First-principles data

- MoOCl4(ads) on TiN(111) with oxygen termination (1 ML, next nitrogen sites) and an H:O ratio of 1:3 in the terminating layer, H being bound to O, 1.08 intact molecules per nm²: vdW-DF2 (remark: not checked against measurements; an idealized termination; a bond of the surface opens) E_ad (negative values indicate attraction to the surface) -2.21 eV
- amorphous In-Ga-Zn oxide (In:Ga:Zn = 4:1:1), In atom (bonded to 5 O; 3.71 Å from the defect) at an O vacancy (charge +2; the missing O was bonded to 3 In and 1 Zn; nearest metals In at 2.3 Å, In at 2.4 Å, In at 2.4 Å, Zn at 2.7 Å and Ga at 3.6 Å): DFT-r2SCAN (remark: not checked against measurements; a learned potential made the glass; includes a lasting rearrangement of the glass; without the cell's charged background, about 0.2 eV higher per unit of positive charge; with the core hole its sign may differ) ΔE_B(In 1s, initial state) with respect to the pristine-film In average 0.05 eV, initial-state ΔBE(In 1s) vs. the same atom without the defect -0.05 eV
- amorphous In-Ga-Zn oxide (In:Ga:Zn = 2:1:2), O atom (bonded to 1 In and 3 Zn; 3.52 Å from the defect) at interstitial H (charge -1; as a hydroxyl; nearest metals Zn at 2.4 Å, In at 2.5 Å, Zn at 2.7 Å, Zn at 2.7 Å and In at 2.9 Å): DFT-r2SCAN (remark: such values missed their lab check; a learned potential made the glass; metals trap two of the electrons, and in HSE06 such forms are almost never as stable as charge +1; includes a lasting rearrangement of the glass) ¹⁷O C_Q 2.55 MHz, EFG tensor asymmetry 0.35
- amorphous InGaZnO4 with 6.9 OH per nm², surface O atom (bonded to 2 H and 2 Zn; donating an H bond to F, donating an H bond to O; 0.1 Å below the adsorbate-free surface's top heavy atom) beside intact adsorbed WF6, coverage 0.86 per nm²: PBEsol ΔSCF on r2SCAN+rVV10 geometries (remark: its lab check passed, but had no case like this; one small patch, and a learned potential made the glass; the surface is metastable, as it has a lower form; a bond of the surface opens) O 1s XPS peak position on a binding-energy scale zeroed at the adsorbate-free surface's vacuum level and calibrated with one measured line 538.38 eV, binding energy offset of the oxygen 1s photoemission peak from the substrate's own peak 3.74 eV
- amorphous Al2O3 film surface with an areal OH density of 7.2/nm², trimethylaluminium adsorbed on a full inhibitor layer of acetic acid (bound by AcOH + OH* → C2H3O2* + H2O; 5.4 per nm²), A = 1.11 nm², P = 10 Pa: transition-state theory on HSE06-D3(BJ)//r2SCAN+rVV10 (remark: not checked against measurements; one patch of a glass that a learned potential made; the reference layer relaxed to a lower form; the slab has a lower form; with estimated vibrations) log10 of the fractional coverage of physisorbed or chemisorbed intact molecules in equilibrium with the gas at 250 °C, not counting reactions -2.5
- rs-AlN with 4.17 cation% Sr and 4.17 cation% Sn, fully relaxed, single Al44Sr2Sn2N48 SQS: DFT (LDA) (remark: not checked against measurements) unit-cell dimension a 4.102 Å
- gaseous NbF3⁻, doublet, anion of: niobium trifluoride: ωB97X-D3(BJ) (remark: a ground state's spin is unsure) zero-point energy correction 0.128 eV
- amorphous phase of In-Ga-Zn-O with 1:2:1 cation stoichiometry, O atom (bonded to 2 Ga and 1 Zn; 3.81 Å from the defect) at an O vacancy holding two H (charge 0; as two H on metals; the missing O was bonded to 3 In; nearest metals In at 2.1 Å, In at 2.1 Å, In at 2.1 Å, Ga at 3.2 Å and Zn at 3.7 Å): DFT-r2SCAN (remark: such values missed their lab check; a learned potential made the glass) ¹⁷O C_Q 5.53 MHz, EFG tensor asymmetry 0.53
- trigonal W2C (P-31m), vacancy-assisted Ru migration, W-site substitutional–vacancy pair, vacancy also on the W site: PBEsol on r2SCAN geometries (remark: not checked against measurements; activation energies built on it missed their lab check) migration energy along [001] 2.98 eV, upper bound on the migration barrier for three-dimensional diffusion 3.25 eV, peak energy of the highest impurity–vacancy exchange step, measured from the most strongly bound impurity–vacancy pair 2.39 eV
- dissociative ionization of gaseous Ga(SH) to Ga + SH⁺ + 2 e⁻ by electron impact: ωB97M-V//ωB97X-D3(BJ) (remark: not checked against measurements) thermodynamic threshold energy at 0 K 13.92 eV
- monoclinic HfO2, complex formed by a S substitutional on O and an O vacancy (S_O–V_O), q = 0, 3-fold coordinated O site, host O–Hf bond lengths 2.04–2.14 Å: DFT-r2SCAN mean QTAIM charge q(O) of 2 atoms 4.0 Å from the centre of the defect -1.32 e, Bader atomic charge at a single O site (distance to defect centre: 4.1 Å) -1.34 e, Bader atomic charge at a single Hf site (distance to defect centre: 4.1 Å) 2.65 e
- tetragonal NiPdGe (P4/nmm), cell and coordinates from the r²SCAN meta-GGA: r2SCAN + Boltzmann transport with a constant relaxation time (remark: this method missed its lab check on Hall coefficients for a constant mean free path; the mean Hall coefficient's sign depends on the scattering that is assumed) normal Hall coefficient at 295 K (low field along a, negative for n-type conduction) -0.079 ×10⁻¹⁰ m³/C, 295 K low-field ordinary Hall coefficient (B along c, electrons negative, holes positive) 0.616 ×10⁻¹⁰ m³/C, orientation-averaged normal Hall coefficient at 295 K (low field, negative for n-type conduction) 0.153 ×10⁻¹⁰ m³/C
- OH-covered a-SiO2 with 4.1 OH nm⁻², reaction O-SiCl3* + H2O → O-SiCl2(OH)* + HCl (co-reactant's ligand exchange; following O-H* + SiCl4 → O-SiCl3* + HCl; the grafted Si is bonded to one O of the surface), 1.45 nm² surface cell: rev-vdW-DF2//r2SCAN+rVV10 (remark: r2SCAN+rVV10 missed its lab check on barriers; a higher saddle may lie on the way; one patch of a glass that a learned potential made) E_a from the adsorbed state 0.80 eV, apparent activation energy (TS relative to the separated reactants) 0.29 eV, activation energy of the reverse reaction starting from the adsorbed products 0.67 eV
- organosilicate glass (SiCOH) with one methyl group to three Si (modelled as Si30C10O55H30), one H2O molecule, at one cell's lowest site, centred 2.59 Å from the nearest atom of the undisturbed glass, closest contact H to O 2.01 Å, at rest: r2SCAN+rVV10 (remark: the glass is a bond-switching model) ω_harm of the guest (7th highest mode, fixed host) 130 cm^-1, ω_harm of the guest (8th highest mode, fixed host) 110 cm^-1, ω_harm of the guest (9th highest mode, fixed host) 50 cm^-1
- the reaction BCl* → B* + Cl* on Mo(110): r2SCAN+rVV10//rev-vdW-DF2 (remark: the same calculation in rev-vdW-DF2 missed its lab check) reaction barrier measured from the adsorbed reactant 0.32 eV
- In2O3 in the amorphous state, In atom (bonded to 5 O at 2.04 to 2.21 Å), defect-free quenched configuration #2: LAK on r2SCAN geometries (remark: such values missed their lab check, which had only other elements; a learned potential made the glass) indium-115 quadrupolar coupling C_Q -74 MHz
- gaseous RuCp(allyl)(CO)⁺, doublet, cation of: (allyl)(carbonyl)(cyclopentadienyl)ruthenium: ωB97X-D3(BJ) Hirshfeld spin population on the allyl ligand 0.09, Hirshfeld fragment spin population ρ_spin of the carbonyl ligand 0.08
- gas-phase protolysis Mo(CH2CHCH2)Cp(CO)2 + CH3OH → Mo(CH3O)Cp(CO)2 + CH3CHCH2: transition-state theory with Eckart tunneling on PBE0-D3(BJ)//ωB97X-D3(BJ) (remark: the same calculation in ωB97M-V missed its lab check on rates; part of the path wasn't followed, so the barrier may be higher) log10 k at 100 °C (high-pressure limit, k in cm³ molecule⁻¹ s⁻¹) -26.5, log10 k at 200 °C (high-pressure limit, k in cm³ molecule⁻¹ s⁻¹) -24.0, log10 k at 300 °C (high-pressure limit, k in cm³ molecule⁻¹ s⁻¹) -22.3, log10 k at 400 °C (high-pressure limit, k in cm³ molecule⁻¹ s⁻¹) -21.1
- the aqueous cleavage of the Si-Si bond of Si(SiH3)2F-SiH3 (a cluster model of silicon) by water, 3 further explicit waters, in pure water, associative path: ωB97M-V/C-PCM//B3LYP-D4 (remark: this method missed its lab check; in ωB97M-V/SMD it lies below a neighboring minimum, so is no barrier from that side) ΔG_TS1 vs. isolated reactants (Si–O bond making plus 2 H transfers, T = 25 °C) 83.3 kJ/mol
- H at an interstitial site in amorphous In-Ga oxide (In:Ga = 3:1 at. ratio), independent structural model 6 with 180 atoms: r2SCAN + transition-state theory (remark: a learned potential made the glass; the activation energy is too high, to judge by measurements) activation energy for defect diffusion (charge +1, 100–400 °C) 1.01 eV, base-10 logarithm of the diffusivity prefactor D_0 in cm²/s in the +1 charge state, 100–400 °C -2.4
- the gas-phase dissociation SiH(OMe) → SiH + OCH3: CCSD(T)//ωB97X-D3(BJ) (remark: not checked against measurements) bond dissociation energy at 0 K 4.68 eV
- perovskite SrTiO3:N,F (1 N_O + 1 F_O per 4 f.u.), lowest-energy configuration found, zero stress, space group Pm, pseudocubic axes a ≤ b ≤ c, single-domain response at 0 K and constant strain: DFT (LDA) (remark: the same calculation in r2SCAN+rVV10 missed its lab check; functionals give different space groups; the cell is polar, so this may be a frozen ferroelectric's response; omits the quantum motion that keeps real SrTiO3 non-polar) average static dielectric constant 100, static dielectric constant along a 98.3, static ε_r along b 91.7, static permittivity parallel to the c axis 110
- amorphous TiO2 film surface with an areal OH density of 4.1/nm², reaction [C5H5N]H* + Hf(NMe2)4 → [C5H5N]Hf(NMe2)3* + HNMe2 (Hf(NMe2)4 = tetrakis(dimethylamido)hafnium) at a full inhibitor layer of pyridine (bound by pyridine + H* → C5H6N*; 1.4 per nm²), less one molecule per cell,, 1.46 nm² supercell: optB88-vdW//r2SCAN+rVV10 (remark: not checked against measurements; a product has no bond to the surface, and might desorb; one patch of a glass that a learned potential made) reaction energy with the products still adsorbed, referenced to the separated reactants -1.77 eV, reaction energy from the separated reactants to the separated products -0.74 eV
- formation of [MoO2(HPO4)(H2PO4)(OH)(H2O)]²⁻ from [MoO2(PO4)(OH)(H2O)]²⁻ and H3PO4 in aqueous solution, ligand, in any protonation state: phosphate: DLPNO-CCSD(T)/CBS//B3LYP-D4 plus ωB97M-V/SMD solvation with no outer waters (remark: not checked against measurements, and ωB97M-V/SMD's mean absolute error on binding constants is 8.1 log units) common logarithm of the reaction equilibrium constant at 25 °C 7.2
- β-Si3N4, N on the Si site (N_Si), M_tot = 0 μ_B at q = -3, M_tot = 1 μ_B at q = -4, metastable state at q = -3: HISS (remark: a lower electronic state was found; one charge is never the lowest (negative U); the same atoms are lower as another defect; an unsure charge correction; such values missed their lab check) energy released on relaxing charge state -3 from the equilibrium geometry of charge state -4 to its own 1.64 eV
- the gas-phase reaction PbEt2 → PbEt + Et: a collision-limit estimate on CCSD(T)//PBE0-D3(BJ) (remark: not checked against measurements) log10 k_∞ (s⁻¹), upper bound, 200 °C 1.3, log10 k_∞ (s⁻¹), upper bound, 300 °C 4.5, log10 k_∞ (s⁻¹), upper bound, 400 °C 6.8
- gas-phase dissociation GaMe2(OAc)⁻ (rearranged) → GaMe(OAc) + CH3⁻: ωB97M-V//ωB97X-D3(BJ) (remark: not checked against measurements; the ion is at best metastable) ΔE of dissociation at 0 K 3.09 eV
- Ca-substituted wurtzite ZnO (25% cation-site substitution), single-domain (0001) epitaxial film, +1% biaxial strain, alloy modeled by one Zn36Ca12O48 SQS: DFT-PBEsol (remark: the same calculation in r2SCAN+rVV10 missed its lab check) d33,f along the film normal 14.95 pm/V
- Yb-substituted wurtzite AlN (8.33% cation-site substitution), fully relaxed, single Al44Yb4N48 SQS: DFT-HSE06 (remark: the same calculation in r2SCAN+rVV10 missed its lab check) electromechanical coupling coefficient k_t² 9.5 %
- amorphous In-Ga-Zn oxide (In:Ga:Zn = 1:1:2), Zn atom (bonded to 5 O at 2.01 to 2.13 Å), defect-free, quenched sample 4: DFT-r2SCAN (remark: such values missed their lab check; a learned potential made the glass) ⁶⁷Zn quadrupolar coupling constant C_Q 23.6 MHz, EFG tensor asymmetry 0.06
- polycrystalline fcc Ir interconnect with a 1 nm non-conducting liner, depth-to-width ratio 2, at 295 K, specularity p = 0, grain length equal to conductor width: PBEsol + a Boltzmann-Landauer line model (remark: not checked against measurements; some of the line model's inputs missed their lab checks) per-length wire resistance in a 8 nm wide trench 2030 Ω/μm, per-length wire resistance in a 10 nm wide trench 974 Ω/μm, per-length wire resistance in a 15 nm wide trench 285 Ω/μm, per-length wire resistance in a 20 nm wide trench 127 Ω/μm, per-length wire resistance in a 50 nm wide trench 12.6 Ω/μm, per-length wire resistance in a 12 nm wide trench 552 Ω/μm
- reaction AlHF(g) + e⁻ → AlF⁺(g) + H⁻(g) + e⁻: r2SCAN-D4//ωB97X-D3(BJ) (remark: not checked against measurements) thermodynamic threshold energy at 0 K 10.37 eV